compound & case & method & remark & segregation energy from a substitutional site in bulk CoSi2 (negative if bound) [eV] \\
\hline
Ta_Si substitutional defect at the Σ11 (113) symmetric [11̄0]-tilt grain boundary in fluorite CoSi₂ & substituting on the most compressed Si site, one solute atom per 0.94 nm² & DFT-r2SCAN & not checked against measurements; the solute relaxes over 1 Å off that site & 0.19 \\